DFT results

non-polar orthorhombic (Pbcn) Hf0.5Zr0.5O2 with Ga on 12.5% of the cation sites and Ta on 12.5% of the cation sites (stress-free, one quasi-random Hf12Zr12Ga4Ta4O64 cell) was studied in r2SCAN+rVV10, where its average AIM (Bader) charge of Ga equals 2.04 e, its average AIM (Bader) charge of Hf equals 2.73 e, its average AIM (Bader) charge of Zr equals 2.70 e, its average AIM (Bader) charge of Ta equals 3.04 e and its average AIM (Bader) charge of O equals -1.34 e.
wurtzite GaN with Zn on 25% of the cation sites and Si on 25% of the cation sites (stress-free, one quasi-random Ga24Zn12Si12N48 cell) was studied in r2SCAN+rVV10, where its average AIM (Bader) charge of Ga equals 1.68 e, its average AIM (Bader) charge of Zn equals 1.13 e, its average AIM (Bader) charge of Si equals 3.14 e and its average AIM (Bader) charge of N equals -1.91 e.
Within r2SCAN+rVV10, Li-P co-doped wurtzite GaN with 12.5% Li and 12.5% P on the cation sites (cell and ions relaxed to zero stress, single Ga₃₆Li₆P₆N₄₈ SQS cell) is found to have an average AIM (Bader) charge of Ga of 1.66 e, an average AIM (Bader) charge of P of 3.25 e, an average AIM (Bader) charge of Li of 0.88 e and an average AIM (Bader) charge of N of -1.76 e.
wurtzite GaN with Sc on 37.5% of the cation sites (stress-free, one quasi-random Ga30Sc18N48 cell) was studied in r2SCAN+rVV10, where its average AIM (Bader) charge of Ga equals 1.64 e, its average AIM (Bader) charge of Sc equals 1.89 e and its average AIM (Bader) charge of N equals -1.73 e.
Within r2SCAN+rVV10, Yb-doped zinc-blende GaN (33.3% of cations replaced) (cell and ions relaxed to zero stress, single Ga₃₂Yb₁₆N₄₈ SQS cell) is found to have an average AIM (Bader) charge of Ga of 1.61 e, an average AIM (Bader) charge of Yb of 1.91 e and an average AIM (Bader) charge of N of -1.71 e.
Within r2SCAN+rVV10, antipolar o-HfO₂ (Pbca) with 12.5% of cation sites occupied by Ga and 12.5% by Nb (cell and ions relaxed to zero stress, single Hf₂₄Ga₄Nb₄O₆₄ SQS cell) is found to have an average AIM (Bader) charge of Ga of 2.02 e, an average AIM (Bader) charge of Hf of 2.73 e, an average AIM (Bader) charge of Nb of 2.88 e and an average AIM (Bader) charge of O of -1.33 e.
zinc blende GaN with Ca on 12.5% of the cation sites and Zr on 12.5% of the cation sites (stress-free, one quasi-random Ga36Ca6Zr6N48 cell) was studied in r2SCAN+rVV10, where its average AIM (Bader) charge of Ga equals 1.62 e, its average AIM (Bader) charge of Zr equals 2.26 e, its average AIM (Bader) charge of Ca equals 1.44 e and its average AIM (Bader) charge of N equals -1.68 e.
Zn-Ti co-doped wurtzite GaN with 4.17% Zn and 4.17% Ti on the cation sites (cell and ions relaxed to zero stress, single Ga₄₄Zn₂Ti₂N₄₈ SQS cell) was studied in r2SCAN+rVV10, where its average AIM (Bader) charge of Ga equals 1.67 e, its average AIM (Bader) charge of Zn equals 1.12 e, its average AIM (Bader) charge of Ti equals 2.05 e and its average AIM (Bader) charge of N equals -1.66 e.